PBEsol+DMFT predicts that a (11-20)-oriented rhombohedral CoNi3Cu3 surface (R3m, No. 160) (3.7 Å thick) has a largest long-lived d-shell local moment in the paramagnetic state of 1.537 μ_B, a highest instantaneous on-site magnetic moment of the d electrons of 1.847 μ_B and a quasiparticle mass enhancement of 3.862.
PBEsol+DMFT gives a neutral selenium monovacancy (site 6 of 7) in monoclinic VPt3SSe7 (Pm, No. 6) (supercell of 24 atoms) a largest long-lived d-shell local moment in the paramagnetic state of 1.207 μ_B and a highest instantaneous on-site magnetic moment of the d electrons of 2.122 μ_B.
PBEsol+DMFT predicts that RhNiP (P4/nmm) has a largest long-lived d-shell local moment in the paramagnetic state of 0.033 μ_B and a highest instantaneous on-site magnetic moment of the d electrons of 1.188 μ_B.
PBEsol+DMFT gives manganese substituting for platinum in tetragonal PtAu2Zn (I-4m2, No. 119) (substitution level 1/8) a largest long-lived d-shell local moment in the paramagnetic state of 3.698 μ_B and a highest instantaneous on-site magnetic moment of the d electrons of 3.792 μ_B.